{"formula": "tetragonal Mo1 Si2", "sg": "I4/mmm, tetragonal", "case": "lithium hopping between interstitial positions", "xc": "optB86b-vdW on r2SCAN geometries", "remark": "not checked against measurements", "migration barrier (within the (001) plane) [eV]": 1.89, "migration barrier (in all three dimensions) [eV]": 2.87}
{"formula": "silicon vacancy on the (11-20)-oriented surface of C40-structured NbSi2 terminated by both Nb and Si atoms", "case": "unreconstructed surface, lowest-energy termination", "xc": "PBEsol", "remark": "the same calculation in r2SCAN missed its lab check on pure metals' adatoms; its lowest form is Si vacancy plus Si on Nb's site plus Nb on Si's site; this ideal face wouldn't be stable in equilibrium", "migration barrier (along [001]) [eV]": 1.89, "activation energy of diffusion, formation plus migration (along [001], stoichiometric crystal at 300 °C) [eV]": 3.28, "migration barrier counted from the lowest metastable state on its path (along [001]) [eV]": 1.76}
{"formula": "orthorhombic Si2 Ti1", "sg": "Fddd, orthorhombic", "case": "nickel diffusion via vacancies, Si-site substitutional–vacancy pair, vacancy also on the Si site, a shortest and c longest axis", "xc": "optB86b-vdW on r2SCAN geometries", "remark": "not checked against measurements; activation energies built on it missed their lab check", "migration barrier (along [1-10]) [eV]": 0.76, "upper bound on the migration barrier (in all three dimensions) [eV]": 0.81, "top of the highest hop in which the guest moves (above the lowest guest-vacancy pair) [eV]": 0.61}
{"formula": "cubic Cu", "sg": "Fm-3m, cubic", "case": "diffusion of copper-site zinc via copper vacancies, path: the lowest for long-range travel", "xc": "r2SCAN", "migration barrier [eV]": 0.81}
{"formula": "hexagonal B2 Zr1", "sg": "P6/mmm, hexagonal", "case": "nickel hopping between interstitial positions", "xc": "PBEsol on r2SCAN geometries", "remark": "not checked against measurements", "migration barrier (within the (001) plane) [eV]": 1.54, "migration barrier (in all three dimensions) [eV]": 1.88, "energy of the true interstitial above the lowest form, where it takes a host atom's site [eV]": 1.26, "migration barrier as a true interstitial, never resting on a host atom's site [eV]": 0.28}
{"formula": "bixbyite In2O3", "sg": "Ia-3, cubic", "case": "ruthenium hopping between interstitial positions, path: the lowest for long-range travel, charge +2", "xc": "HSE06", "remark": "a change of spin could lower the barrier; not checked against measurements", "migration barrier [eV]": 2.38, "migration volume (positive if pressure raises the barrier) [Å³]": 9.6}
{"formula": "orthorhombic Ni1 Si1", "sg": "Pnma, orthorhombic", "case": "gallium hopping between interstitial positions, c > a > b", "xc": "PBEsol on r2SCAN geometries", "remark": "not checked against measurements", "migration barrier (along [010]) [eV]": 1.38, "migration barrier (within the (100) plane) [eV]": 1.80, "migration barrier (in all three dimensions) [eV]": 1.81, "solution energy at the highest saddle (against bulk Ga) [eV]": 4.02}
{"formula": "hexagonal Al5 W1", "sg": "P6_322, hexagonal", "case": "complex of one Al atom on an W site and one W vacancy", "xc": "PBEsol", "remark": "the same calculation in r2SCAN missed its lab check on diffusion in compounds; its lowest form is Al vacancy plus 2 × Al on W's site", "migration barrier (in the basal plane) [eV]": 4.37, "activation energy of diffusion, formation plus migration (in the basal plane, stoichiometric crystal at 300 °C) [eV]": 7.66, "migration barrier counted from the lowest metastable state on its path (in the basal plane) [eV]": 4.04, "saddle-point energy relative to the unreconstructed defect (in the basal plane) [eV]": 4.19, "migration barrier (along c) [eV]": 4.41, "activation energy of diffusion, formation plus migration (along c, stoichiometric crystal at 300 °C) [eV]": 7.70}
{"formula": "TiC", "sg": "Fm-3m", "case": "Ru migration by the interstitial mechanism", "xc": "r2SCAN", "remark": "not checked against measurements", "migration barrier (in all three dimensions) [eV]": 1.18, "solution energy at the highest saddle (against bulk Ru) [eV]": 9.03}
{"formula": "Mo2N", "sg": "I41/amd", "case": "Co migration by the vacancy mechanism, on Mo's site, paired with a vacancy of Mo", "xc": "r2SCAN", "remark": "not checked against measurements; the host's order may not be its lowest; the perfect host can distort, which makes this less sure; a lower path may be missing; activation energies built on it missed their lab check", "migration barrier (in all three dimensions) [eV]": 2.58, "top of the highest hop in which the guest moves (above the lowest guest-vacancy pair) [eV]": 1.05}
{"formula": "diffusion of the Si self-interstitial in bulk CoSi2", "xc": "r2SCAN", "remark": "this method missed its lab check; the defect's lowest form includes an antisite, and might come apart", "migration barrier [eV]": 3.03}
{"formula": "monoclinic Ga1 In1 O4 Zn1", "sg": "P2/m, monoclinic", "case": "sodium hopping between interstitial positions, with its cations ordered, path: the lowest for long-range travel along one line, charge +1", "xc": "PBEsol", "remark": "not checked against measurements", "migration barrier [eV]": 0.74}